formula	symmetry	case	theory	remark	result
the gas-phase dissociative ionization e⁻ + ClO → O⁺ + Cl + 2 e⁻	-	-	PBE0-D3(BJ)//ωB97X-D3(BJ)	not checked against measurements	thermochemical threshold at 0 K 16.65 eV
tungsten at the (10-11)[1-210] symmetric tilt grain boundary in hcp ruthenium	-	substituting on the most compressed Ru site, one solute atom per 0.66 nm²	r2SCAN	this method missed its lab check	dopant or impurity segregation energy, bulk Ru substitutional site as zero (negative if trapped) 0.10 eV
quartz (silicon dioxide)	P3221, trigonal	O_i-S_O associate, charge 0, atom: O with 1 Si at 1.63 Å and 1 S at 1.69 Å, 1.7 Å from the defect	PBEsol ΔSCF on r²SCAN geometries	such values missed their lab check	O 1s BE shift vs. pristine crystal -0.07 eV
wurtzite AlN with Gd on 8.33% of the cation sites	-	(0001) film at -1% biaxial strain, one quasi-random Al44Gd4N48 cell	r²SCAN+rVV10	-	(Z*11 + Z*22)/2 of Al, mean, with axis 3 along c 2.56 e; mean BEC of Al along c 2.70 e; (Z*11 + Z*22)/2 of Gd, mean, with axis 3 along c 3.20 e; mean BEC of Gd along c 3.32 e; (Z*11 + Z*22)/2 of N, mean, with axis 3 along c -2.61 e; mean BEC of N along c -2.75 e
the reaction CH3NH* → CH3N* + H* on Co/Si-terminated CoSi2(110)	-	-	optB88-vdW//rev-vdW-DF2	not checked against measurements	ΔrE for separately adsorbed species 0.07 eV
gas-phase dissociative ionization e⁻ + PMe2(NCO) → PMe2⁺ + NCO + 2 e⁻	-	-	r²SCAN-D4//ωB97X-D3(BJ)	not checked against measurements	thermochemical threshold at 0 K 11.74 eV
IrCp adsorbed on Si-terminated IrSi(011) (axes b < a < c)	-	-	RPBE//rev-vdW-DF2	the same calculation in rev-vdW-DF2 missed its lab check	formation energy with Ir(s), CH4(g) and H2(g) as reference states 5.71 eV
4H-SiC	P63mc	Mg on Si's site, 4H polytype, charge 0, spin 1, on the quasi-cubic site of Si, about Cs symmetry, nucleus: Si with 4 C at 1.85 to 1.89 Å, 1.85 Å from the atom with the most spin, mean of 2 alike	HSE06	the isotropic part lacks core polarization	²⁹Si Fermi contact term 14.0 MHz; anisotropic ²⁹Si hyperfine constant b (A∥ = a + 2b) -0.40 MHz
single silicon vacancy near the boundary between SiO2 and (001) Si0.75Ge0.25 epitaxially strained to Si	-	2.0 Å into the Si0.75Ge0.25 from interface 2, at a site bonded to 4 Si	HSE06	one site in one model; one charge is only metastable; a nearby site is lower; a lower state of another sort isn't counted; the defect moves or rebonds away from this site; includes a wider rearrangement of the stack; the carrier is trapped on other atoms nearby; not converged with the cell's size; this method missed its lab check; includes rebonding	defect transition level above the valence band of Si0.75Ge0.25 for charge +1 → 0, without lattice relaxation after the transition 0.56 eV; E(q = 0, geometry of q = +1) − E(q = 0, relaxed geometry) 1.83 eV; mass-weighted displacement ΔQ between charge states +1 and 0 28.1 amu^½ Å
the gas-phase reaction Cd(OMe)2 → CdH(OMe) + HCHO	-	-	transition-state theory on ωB97M(2)//PBE0-D3(BJ)	not checked against measurements	log10 k_uni (s⁻¹) in the high-pressure limit at 200 °C -3.9; log10 k_uni (s⁻¹) in the high-pressure limit at 300 °C -0.9; log10 k_uni (s⁻¹) in the high-pressure limit at 400 °C 1.2
1,4-di-tert-butyl-1,4-diazabutadiene adsorbed on bare Cu(111)	-	coverage 0.67 per nm², intact	r²SCAN+rVV10	-	E_def(surface) 0.39 eV; E_def(adsorbate) 3.59 eV; interaction energy of adsorbate and substrate frozen in their adsorbed geometries -5.67 eV; nonlocal vdW term of the adsorption energy -1.07 eV
antimony-doped ZrO2 in the polar Pca2_1 phase, Sb on 12.5% of cation sites with compensating V_O on 3.12% of O sites	-	stress-free, one quasi-random Zr28Sb4O62 cell, uniform polarization reversal with oxygen crossing the cation planes, through Pbcm	r²SCAN+rVV10	this method missed its lab check; real films switch at far lower fields	intrinsic coercive field from the maximum slope of the switching path, forward 14.2 MV/cm; intrinsic Ec from the steepest slope of the path (backward) 12.5 MV/cm
same-side Se divacancy in free-standing single-layer 1T-SnSe2	-	-	r²SCAN+rVV10	depends on the cell's size; a carrier spreads over the cell; not checked against measurements	pairing energy (energy released on pairing) for neutral defects 0.54 eV
Ir(111) with Sn in a quarter of its top layer	-	-	PBEsol	the added element's arrangement is assumed	work function φ 4.8 eV
gaseous TiCpBr2⁻	-	triplet, anion of: dibromo(cyclopentadienyl)titanium	PBE0-D3(BJ)//ωB97X-D3(BJ)	the singlet is spin-contaminated, so the true gap is probably about twice this	S–T gap E_singlet − E_triplet (without ZPVE) 0.31 eV
wurtzite Al0.75Sc0.25N with B on 8.33% of the cation sites	-	(0001) film at -2% biaxial strain, one quasi-random Al32Sc12B4N48 cell	PBEsol	not checked against measurements	lattice parameter a 3.147 angstrom; cell parameter c 5.051 angstrom
SiO on Rh(111)	-	-	detailed balance with unit sticking on r²SCAN+rVV10//rev-vdW-DF2	the same calculation in rev-vdW-DF2 missed its lab check on binding energies; the slab's lower magnetic state isn't used	base-10 logarithm of the desorption rate constant in s⁻¹ at 200 °C -19.5; base-10 logarithm of the desorption rate constant in s⁻¹ at 300 °C -13.4; base-10 logarithm of the desorption rate constant in s⁻¹ at 400 °C -9.1
low-density a-InGaZnO4 (ρ = 4.75 g/cm³)	-	In atom (bonded to 5 O; 2.55 Å from the defect) at interstitial H (charge +1; as a hydroxyl; nearest metals Zn at 2.5 Å, In at 2.6 Å, Ga at 2.6 Å, Zn at 2.6 Å and Zn at 2.8 Å)	r2SCAN	such values missed their lab check, which had only other elements; a learned potential made the glass; includes a lasting rearrangement of the glass	¹¹⁵In quadrupole coupling C_Q (eQV_zz/h) 177 MHz; quadrupolar asymmetry 0.88
cleavage of the W(OH)–Cl bond in gas-phase WCl(OH)	-	-	r²SCAN-D4//ωB97X-D3(BJ)	not checked against measurements; a ground state's spin is unsure	bond cleavage energy at 0 K 4.86 eV
pristine W(110)	-	reaction Hf(OiPr)4 → Hf(OiPr)3* + OiPr* (Hf(OiPr)4 = tetraisopropoxohafnium), 1.48 nm² cell, gas at 10 Pa	transition-state theory on rev-vdW-DF2//r²SCAN+rVV10	this method missed its lab check on sticking probabilities; a lower path may exist; the product can fall back, so it assumes a further step that takes 1 s	log₁₀ of the net reaction rate per surface site (s⁻¹) at 150 °C, side reactions ignored -2.0; log₁₀ of the net reaction rate per surface site (s⁻¹) at 250 °C, side reactions ignored -1.6; log₁₀ of the net reaction rate per surface site (s⁻¹) at 350 °C, side reactions ignored -1.3; log₁₀ of the net reaction rate per surface site (s⁻¹) at 450 °C, side reactions ignored -1.0
clean C54-TiSi2(001) surface	-	MoCl5 adsorbed on a full inhibitor layer of butanal (bound by butanal → C4H7O* + H*; 3.8 per nm²), 1.57 nm² cell	transition-state theory on rev-vdW-DF2//r²SCAN+rVV10	not checked against measurements; the inhibitors move aside, over an unknown barrier; the slab has a lower form; with estimated vibrations	Arrhenius Ea for molecular desorption at 400 °C 2.35 eV; log10 of the molecular desorption rate constant in s⁻¹ at 250 °C -3.3; log10 of the molecular desorption rate constant in s⁻¹ at 400 °C 1.7; log10 of the molecular desorption rate constant in s⁻¹ at 550 °C 4.9
V_O + N near the interface of a-Al2O3 on bixbyite In2O3(001)	-	0.1 Å into the amorphous Al2O3 from interface 1	r2SCAN	one site in one model; a metastable level in HSE06; includes a wider rearrangement of the stack; the same calculation in HSE06 missed its lab check	+1/0 ionization level above the VBM of bixbyite In2O3 1.21 eV
neodymium-doped HfO2 in the polar Pca2_1 phase, Nd on 6.25% of cation sites with compensating V_O on 1.56% of O sites	-	(001) film at -2% biaxial strain, one quasi-random Hf30Nd2O63 cell, single domain, axis 1 the long one and 3 along the polarization as counted from fluorite	r2SCAN	not checked against measurements	elastic modulus C11 426 GPa; elastic modulus C22 390 GPa; elastic modulus C33 415 GPa; elastic modulus C23 144 GPa; elastic modulus C13 135 GPa; elastic modulus C12 182 GPa
the reactant complex of the gas-phase abstraction RhH(CO)4 + H → Rh(CO)4 + H2	-	doublet	PW6B95-D3(BJ)//ωB97X-D3(BJ)	not checked against measurements	enthalpy at 298 K with respect to the infinitely separated reactants 0.2 kJ mol⁻¹